formula	space group	system	theory	remark	result
Fe$_4$Co	R$\bar{3}$m	(0001) in-plane biaxial strain of -3.6%, no out-of-plane cell relaxation	DFT (PBEsol)	doubtful	average nearest-neighbor distance 2.318 Å; shortest Fe nearest-neighbour distance 2.318 Å; longest Fe bond length in the first coordination shell 2.390 Å
CdF2	-	sheet, +3.2% uniaxial strain along a shortest lattice vector, other dimensions held	DFT (PBE)	-	average nearest-neighbor distance 2.264 Å; distance between the outermost atomic planes 1.929 Å; shortest F nearest-neighbour distance 2.264 Å; longest F bond length in the first coordination shell 2.304 Å